[r2SCAN on r2SCAN+rVV10 geometries] organosilicate glass (SiCOH) with 25% of the bridging O atoms replaced by CH2 (Si32C16O48H32 supercell), reaction Si-C + H2S → Si-SH + H-C of one molecule with one Si-C bond, for one representative 1.84 Å Si–C bond, attacked Si coordinated by 3 O and 1 C, leaving C by 2 H and 2 Si, at 110°, 110° and 110° to the breaking bond (remark: not checked against measurements; the glass is a bond-switching model): energy of the molecular precursor state relative to the gas-phase molecule plus the empty glass = -0.24 eV
[PBEsol on HSE06 geometries] silicon, Au_Si-Na_i, charge -1, spin 1/2, about C1 symmetry, nucleus: Si with 4 Si at 2.36 to 2.37 Å, 3.84 Å from the atom with the most spin: Voronoi atomic spin population ρ = 0.031 electrons
[hybrid DFT (HSE06)] polar-face SiO2/4H-SiC interface model 3, C atom (bonded to 4 Si at 1.87 to 1.89 Å; 4.9 Å from the defect's centre; 3.9 Å into the 4H-SiC from the interface at the Si face (0001) of 4H-SiC) at interstitial H (charge -1; 7.0 Å into the 4H-SiC from the interface at the C face (000-1) of 4H-SiC) in a stack (remark: one small model of the interface): net charge on C from ground-state IAO population analysis = -1.07 e
[LAK on r2SCAN geometries] amorphous oxide of Ga and Zn in the atomic ratio 5:1, Ga atom (bonded to 4 O; 3.39 Å from the defect) at an O vacancy holding two H (charge 0; as two H on metals; the missing O was bonded to 3 Ga; nearest metals Ga at 1.7 Å, Ga at 1.9 Å, Ga at 2.3 Å, Ga at 3.3 Å and Ga at 3.4 Å) (remark: such values missed their lab check; a learned potential made the glass; the sign means little, as η is near 1): gallium-71 quadrupolar coupling C_Q = -15.4 MHz
[DFT-PBEsol] α-cristobalite SiO2(101) with 4.9 single silanols per nm², band of the symmetric N-C stretch of CH3 bonded to N (2 modes per cell) at the reacting site after the step O-H* + HfCp(NMe2)3 → O-Hf(C5H5)(NMe2)2* + HNMe2, 1.6 nm² cell (remark: not checked against measurements; the product may have lower forms; rough, from few k-points): IR intensity per cell summed over both in-plane directions = 95 km/mol
[r2SCAN+rVV10] pristine β-Ga2O3(010), reaction GaCl3(CH3CN)* + 3 H* (on O) → Ga vacancy holding 3 H + GaCl3(CH3CN)(g) at a top Ga atom (originally bonded to 3 O), lateral cell area of 1.37 nm² (remark: not checked against measurements; a state may be metastable; the surface is metastable, as it has a lower form): etch product desorption energy = 3.08 eV
[DFT (r2SCAN)] rutile titanium dioxide, Pt_Ti, charge 0, atom: Ti with 6 O at 1.93 to 1.98 Å, 3.6 Å from the defect: ground-state Bader charge of Ti = 2.33 e, change in Ti Bader charge relative to the perfect crystal = -0.01 e
[DFT (r2SCAN)] WSi2 (I4/mmm), W-Si divacancy (remark: this method missed its lab check on diffusion in compounds; a lower path may exist; uses lower magnetic states in which it wasn't relaxed; may not be converged with the cell's size): Q⊥c (formation plus migration), stoichiometric crystal at 300 °C = 7.89 eV, c-axis diffusion activation energy Q, E_f + Em, stoichiometric composition at 300 °C = 9.27 eV
[PBEsol on HSE06 geometries] wurtzite GaN (P63mc), Be on Ga's site next to Ca on Ga's site, charge -1, spin 1/2, about C1 symmetry, nucleus: Ga with 4 N at 1.94 to 1.96 Å, 4.46 Å from the atom with the most spin: Voronoi atomic spin population ρ = 0.013 electrons
[r2SCAN on HSE06 geometries] o-hafnium oxide (Pca21, No. 29), C_O-F_O, charge 0, spin 1/2, on the O site with 3 Hf at a mean 2.10 Å and the O site with 4 Hf at a mean 2.18 Å, about C1 symmetry, nucleus: O with 4 Hf at 2.14 to 2.25 Å, 2.53 Å from the atom with the most spin (remark: this charge is never the stable one; the electron may be partly the host's own; the sign means little, as η is near 1): nuclear quadrupole coupling constant of ¹⁷O = 1.06 MHz
[r2SCAN+rVV10] bare Ru(0001), band of the C-C stretch of CH3 bonded to C (mixed with the symmetric N-C stretch of CH bonded to two C and N; Ru-N stretch of N bonded to two C and Ru; the 4th highest in wavenumber of 4 such; one mode per cell) at the reacting site after the step SiH3(NiPr2) → SiH3* + NiPr2*, 1.0 nm² cell (remark: the product may have lower forms): d_avg of the bonds involved in the stretching mode = 1.530 Å, Cartesian force constant of the bonded pair projected onto the bond axis = 16.1 eV/Å², portion of the band attributable to the stated motion = 43 %
[BEEF-vdW on rescaled rev-vdW-DF2 geometries] Si/Ti-terminated Ti5Si3(0001) with one outermost Si atom replaced by Ag, Ag displaced from the lattice site after relaxation (remark: the same calculation in rev-vdW-DF2 missed its lab check on pure metals): energy to replace one silicon atom with silver using the elemental solids as reservoirs = 1.63 eV, ΔE_seg (this site minus the equivalent site at 5.1 Å depth) = -1.44 eV
[rev-vdW-DF2] MoI4* dissociation to MoI3* + I* on NH/Mo(110) with 10.7 NH species/nm², simulation cell of 1.12 nm² in the surface plane (remark: this method missed its lab check on clean surfaces' barriers; the layer rearranges into a higher form than its reference, and a lower one may exist; the barrier may be far too high, as the path may not begin at the reactant's lowest pose): activation energy (Ea) relative to the adsorbed reactant state = 0.48 eV
[transition-state theory on r2SCAN+rVV10] clean InP(110) surface, reaction Si2H6(g) → SiH3* + SiH3* (dissociative adsorption; SiH3 goes to the In atom and SiH3 to the P atom) at two top atoms that face each other across a trough (bare In and bare P), periodic cell with a 1.47 nm² cross section (remark: this method missed its lab check on barriers): log10 of the pseudo-first-order rate constant (s⁻¹) for reaction of a free site with the gas at 1 Torr and 400 °C = -0.8, log10 of the pseudo-first-order rate constant (s⁻¹) for reaction of a free site with the gas at 1 Torr and 550 °C = -0.3, log10 of the pseudo-first-order rate constant (s⁻¹) for reaction of a free site with the gas at 1 Torr and 700 °C = 0.0, log10(k/s⁻¹) from the adsorbed state at 400 °C = 5.1, log10(k/s⁻¹) from the adsorbed state at 550 °C = 6.3, log10(k/s⁻¹) from the adsorbed state at 700 °C = 7.1
[HISS] an O vacancy with added S near the interface of amorphous SiO2 on amorphous InGaZnO4, 0.3 Å into the amorphous SiO2 from interface 1 (remark: one site in one model; a metastable level in HSE06; the passivant doesn't stay bonded at the defect; includes a wider rearrangement of the stack; its depth differs with its charge; the same calculation in HSE06 missed its lab check): +4/+3 CTL referenced to the VBM of amorphous InGaZnO4 = 2.91 eV
[DFT (r2SCAN)] additional O atom in a-Ru46W28N26, one cell, most stable site, distances to neighboring W atoms 2.08, 2.09, 2.12 and 2.29 Å, without ZPE correction (remark: not checked against measurements; a most stable site has a host atom moved to another place, and a lower one may have been missed; a learned potential made the glass): incorporation energy per atom at the most stable site (triplet O2 gas reference) = -2.16 eV
[r2SCAN ΔSCF] amorphous oxide of In and Zn in the atomic ratio 5:1, O atom (neighbours In at 2.12 Å (which has 6 O), In at 2.19 Å (5 O), In at 2.23 Å (6 O), In at 2.23 Å (5 O); 2.9 Å from the defect) at an O vacancy holding one H (charge +1; as H on metal; the missing O was bonded to 3 In; nearest metals In at 2.0 Å, In at 2.0 Å, In at 2.2 Å, Zn at 3.3 Å and In at 3.6 Å) (remark: not checked against measurements; a learned potential made the glass; without the cell's charged background, about 0.2 eV higher per unit of positive charge): oxygen 1s core-level binding energy minus its mean value in the film without defects = 0.23 eV
[DFT (r2SCAN)] amorphous InGaZnO_x (In/Ga/Zn molar ratio 5/1/6), In atom (bonded to 6 O; 2.69 Å from the defect) at interstitial H (charge -1; as a hydroxyl; nearest metals Zn at 2.6 Å, In at 2.7 Å, Ga at 2.8 Å, In at 2.9 Å and In at 2.9 Å) (remark: such values missed their lab check, which had only other elements; a learned potential made the glass; it may ionize in a larger cell; metals trap two of the electrons, and in HSE06 such forms are almost never as stable as charge +1): quadrupole coupling constant C_Q of ¹¹⁵In = -115 MHz, EFG tensor asymmetry = 0.84
[PBE0-D3(BJ) on r2SCAN+rVV10 geometries] porous OSG low-k dielectric (SiCOH) with Si:CH3 = 3:2 (represented by Si27C18O45H54), reaction Si-CH3 + H2S → Si-SH + CH4 of one molecule with one Si-CH3 bond, lowest value found among bonds of this type (remark: barely checked against measurements; the glass is a bond-switching model; probably about 0.2 eV too low, to judge by coupled cluster on molecules): energy of the transition state with respect to the separated reactants (free molecule and glass) = 2.10 eV
[RPBE ΔSCF on r2SCAN+rVV10 geometries] pristine TiN(100), C atom (in C4H10N; bonded to N and 3 C) of the adsorbed product of the step SiH2(NHtBu)2 → SiH2(NHtBu)* + NHtBu*, coverage = 0.86/nm2 (remark: its lab check passed, but had no case like this; the program warned about the relaxation's electronic state; the product may have lower forms; the hole is probably overscreened in this small cell): C 1s binding energy (referenced to the Fermi level, calibrated to one measured line) = 286.92 eV
[HSE06 on r2SCAN geometries] amorphous In-Ga oxide (In:Ga = 2:1), In atom (bonded to 5 O; 2.67 Å from the defect) at interstitial H (charge +1; as a hydroxyl; nearest metals In at 2.3 Å, In at 2.6 Å, In at 2.7 Å, In at 2.7 Å and Ga at 3.0 Å) (remark: such values missed their lab check, which had only other elements; a learned potential made the glass): quadrupole coupling constant C_Q of ¹¹⁵In = 198 MHz
[DLPNO-CCSD(T)/CBS//B3LYP-D4 plus ωB97M-V/SMD solvation] Si-Si bond cleavage in SiF3-SiH2SiH3 (a cluster model of silicon) by F⁻ in aqueous solution, 3 additional explicit water molecules, 1 M etchant, associative mechanism (remark: this method missed its lab check): Gibbs free energy of the first intermediate (adduct) relative to the separated reactants at 25 °C = -23.1 kJ mol⁻¹, ΔG of TS2 vs. separated reactants (Si–O formation, 25 °C) = 3.3 kJ mol⁻¹, second-intermediate free energy referenced to the free reactants (adduct, 25 °C) = 0.7 kJ mol⁻¹, Gibbs free energy of TS3 relative to separated reactants (Si–Si cleavage, 25 °C) = 52.8 kJ mol⁻¹, free energy of the third intermediate, with the bond cleaved and a new group attached to the centre, with respect to the isolated reactants at 25 °C = 27.3 kJ mol⁻¹, free energy of TS4 (2 hydrogen transfers) relative to the isolated reactants at 25 °C = 29.6 kJ mol⁻¹
[RPBE//r2SCAN+rVV10] LaCl3(10-10), reaction La* + 3 Cl* + 3 CF3COOH(g) → La vacancy + La(CF3COO)3(g) + 3 HCl(g) at a top La atom (originally bonded to 8 Cl), 1.96 nm² cell (remark: r2SCAN+rVV10 missed its lab check on which materials etch): energy of the overall reaction per atom removed = 2.02 eV
[RPBE on r2SCAN geometries] hexagonal titanium diboride (P6/mmm, No. 191), Cd_B, chemical potentials bounded by the elemental phases or spontaneous vacancy formation, competing compounds not considered (remark: not checked against measurements; may not be converged with the cell's size): dissolution energy of Cd from bulk Cd (Ti-rich) = 6.69 eV, dissolution energy of Cd from bulk Cd (B-rich) = 8.24 eV